Computed values

1. NiSbSe in #198: r²SCAN net magnetic moment μ 0.00 μB/atom
2. Sr5Ni2Se3 in #65: r²SCAN atomic volume 30.1 Å^3/atom
3. potassium arsenite in #57: r2SCAN+rVV10 calculated bandgap energy 4.12 eV
4. Na23Ba6B30 in P4/mmm, wavelength: 800, thickness: 10: r2SCAN, from the optical spectrum free-carrier plasma energy 3.61 eV